LDA run on CdSn₃S₂Se₂ [R3̄m, #166], (0001) plane strained biaxially by +1% finished: a-axis lattice constant = 4.087 Å, c = 38.84 Å, volumetric mass density = 6.122 g/cc, avg. NN distance rNN = 2.840 Å, shortest Sn–neighbor distance in the first coordination shell = 2.856 Å, first-shell Sn bond distance (max.) = 2.933 Å
PET-MAD-S 1.6+D3(BJ) (machine-learned potential) run on ordered Mg₀.₅Zn₀.₅Cl₂ [P4̄m2, #115], under uniaxial strain of +2% in the [110] direction finished: E_strained − E_unstrained = 0.373 meV atom⁻¹, uniaxial stress σ (positive in tension) = 0.266 GPa
PBE run on Ba₃HfTi₂O₉ [P4/mmm, #123] finished: ΔEf = -3.21 eV per atom
r2SCAN run on TiMoN₂ [R3̄m, #166] finished: theoretical E_gap = 0.00 eV